* monoclinic HfO2, interstitial B atom, in its lowest form at each charge: r2SCAN (remark: not checked against measurements) lowest principal elastic dipole moment at charge -1 and E_F = E_v (positive sign: defect expands the lattice) 0.2 eV, intermediate principal double-force moment of the defect (elastic dipole, positive = expansive), charge -1, Fermi level at the top of the valence band 7.9 eV, largest elastic dipole eigenvalue at charge -1, Fermi energy at the valence-band maximum (positive if the lattice expands) 16.0 eV